| Crystal | Case | Theory | Remark | Thermochemical onset at 0 K [eV] |
|---|---|---|---|---|
| the gas-phase ion-pair formation e⁻ + IrCp(CO)(PMe3) → Ir(CO)(PMe3)⁺ + Cp⁻ + e⁻ | - | r2SCAN-D4//ωB97X-D3(BJ) | not checked against measurements | 8.85 |
| gas-phase dissociative electron attachment e⁻ + BCl2(OiPr) → BCl(OiPr)⁻ (as loosely held pieces) + Cl | - | r2SCAN-D4//ωB97X-D3(BJ) | not checked against measurements | 4.18 |
| gas-phase DEA reaction e⁻ + H2S2 → SH⁻ + SH | parent molecule: disulfane | PBE0-D3(BJ)//ωB97X-D3(BJ) | not checked against measurements | 0.52 |
| electron ionization of gaseous Ni(C2H4)(CO)3 with neutral loss of Ni(C2H4)(CO)2 to leave CO⁺ and 2 free electrons | - | ωB97M-V//ωB97X-D3(BJ) | not checked against measurements | 14.76 |
| gas-phase dissociative electron attachment e⁻ + HNMe2 → NMe2⁻ + H | parent molecule: dimethylamine | CCSD(T)//ωB97X-D3(BJ) | not checked against measurements | 3.45 |
| the gas-phase dissociative electron attachment e⁻ + HfCl2Br2 → HfCl2Br + Br⁻ | - | B2GP-PLYP-D3(BJ)//ωB97X-D3(BJ) | not checked against measurements | 1.38 |
| gas-phase dissociative ionization e⁻ + Ir(CO)(CNMe) → Ir(CNMe) + CO⁺ + 2 e⁻ | CNMe: methyl isocyanide | ωB97M-V//ωB97X-D3(BJ) | not checked against measurements | 16.45 |
| Cl⁺ fragment ion production via e⁻ + SiCl2I → SiClI + Cl⁺ + 2e⁻ in the gas phase | - | r2SCAN-D4//ωB97X-D3(BJ) | not checked against measurements | 16.20 |
| the gas-phase dissociative electron attachment e⁻ + Pt(MeCp)Me3 → PtMe3 + MeCp⁻ | - | B2GP-PLYP-D3(BJ)//ωB97X-D3(BJ) | not checked against measurements | 1.86 |
| dissociative electron ionisation of isolated Al(NH2) (products: Al⁺, NH2, 2 e⁻) | - | CCSD(T)//ωB97X-D3(BJ) | not checked against measurements | 10.33 |
| gas-phase dissociative electron attachment e⁻ + HfF4(SMe2) → HfF4⁻ + Me2S | - | r2SCAN-D4//ωB97X-D3(BJ) | not checked against measurements | 0.35 |
| ion-pair production in the gas phase (e + PO(OH) → PO⁺ + OH⁻ + e) | - | B2GP-PLYP-D3(BJ)//ωB97X-D3(BJ) | not checked against measurements | 11.30 |
| dissociative electron attachment to gas-phase SCl2 yielding SCl⁻ + Cl | - | ωB97M-V//ωB97X-D3(BJ) | not checked against measurements | 0.15 |
| gas-phase dissociative ionization e⁻ + MoO2(NEtMe) → MoO(NEtMe) + O⁺ + 2 e⁻ | - | B2GP-PLYP-D3(BJ)//ωB97X-D3(BJ) | not checked against measurements | 20.50 |
| gas-phase dissociative ionization e⁻ + HfCl3(NHMe) → HfCl3⁺ + NHMe + 2 e⁻ | - | B2GP-PLYP-D3(BJ)//ωB97X-D3(BJ) | not checked against measurements | 12.24 |
| dissociative attachment process e + CrOF3 → F⁻ + CrOF2 in the gas phase | - | PBE0-D3(BJ)//ωB97X-D3(BJ) | not checked against measurements | 0.20 |
| the gas-phase dissociative electron attachment e⁻ + MoCp2F → MoCpF⁻ + Cp | - | PBE0-D3(BJ)//ωB97X-D3(BJ) | not checked against measurements | 2.90 |
| gas-phase EI fragmentation ScI2 + e⁻ → [ScI]⁺ + I + 2e⁻ | - | PBE0-D3(BJ)//ωB97X-D3(BJ) | not checked against measurements | 10.06 |
| gas-phase dissociative ionization e⁻ + YH(vinyl)2 → Y(vinyl)2 + H⁺ + 2 e⁻ | - | B2GP-PLYP-D3(BJ)//ωB97X-D3(BJ) | not checked against measurements | 16.59 |
| the gas-phase dissociative ionization e⁻ + SF5Cl → SF4Cl + F⁺ + 2 e⁻ | - | r2SCAN-D4//ωB97X-D3(BJ) | not checked against measurements | 21.27 |
| gas-phase dissociative electron attachment e⁻ + Hthd → (CH3)3CC(OH)CHCO + tBu⁻ | parent molecule: 2,2,6,6-tetramethyl-3,5-heptanedione (enol) | PBE0-D3(BJ)//ωB97X-D3(BJ) | not checked against measurements | 3.65 |
| the gas-phase dissociative electron attachment e⁻ + InCl2(OSiMe3) → InCl2⁻ + OSiMe3 | - | PBE0-D3(BJ)//ωB97X-D3(BJ) | not checked against measurements | 0.29 |
| the gas-phase dissociative ionization e⁻ + MoF3Cl → MoF3⁺ + Cl + 2 e⁻ | - | PBE0-D3(BJ)//ωB97X-D3(BJ) | not checked against measurements | 12.85 |
| gas-phase ion-pair formation e⁻ + SiHMe(OEt) → SiHMe⁻ + OEt⁺ (rearranged) + e⁻ | - | B2GP-PLYP-D3(BJ)//ωB97X-D3(BJ) | not checked against measurements | 9.45 |
| gas-phase EI fragmentation InF(NH2)2 + e⁻ → [In(NH2)2]⁺ + F + 2e⁻ | - | B2GP-PLYP-D3(BJ)//ωB97X-D3(BJ) | not checked against measurements | 11.51 |
| dissociative electron ionisation of isolated Co(NH2) (products: Co⁺, NH2, 2 e⁻) | - | PBE0-D3(BJ)//ωB97X-D3(BJ) | not checked against measurements | 10.33 |
| gas-phase dissociative ionization e⁻ + Zr(OEt)2 → Zr(OEt)⁺ + OEt + 2 e⁻ | - | ωB97M-V//ωB97X-D3(BJ) | not checked against measurements; a ground state's spin is unsure; spin-contaminated; a structure keeps a stray imaginary mode | 10.77 |
| reaction SiFI2(g) + e⁻ → SiI2⁺(g) + F⁻(g) + e⁻ | - | r2SCAN-D4//ωB97X-D3(BJ) | not checked against measurements | 10.08 |
| H⁺ fragment ion production via e⁻ + CHF2CF2CH2F → CHF2CF2CHF + H⁺ + 2e⁻ in the gas phase | parent molecule: 1,1,2,2,3-pentafluoropropane | r2SCAN-D4//ωB97X-D3(BJ) | - | 17.65 |
| dissociative electron attachment to gas-phase CClBr2 yielding CBr2⁻ + Cl | - | PBE0-D3(BJ)//ωB97X-D3(BJ) | not checked against measurements | 1.15 |
| the gas-phase dissociative electron attachment e⁻ + OsMe2 → OsMe + CH3⁻ | - | PBE0-D3(BJ)//ωB97X-D3(BJ) | not checked against measurements | 2.81 |
| F⁺ fragment ion production via e⁻ + SnF2(OH) → SnF(OH) + F⁺ + 2e⁻ in the gas phase | - | r2SCAN-D4//ωB97X-D3(BJ) | not checked against measurements | 20.42 |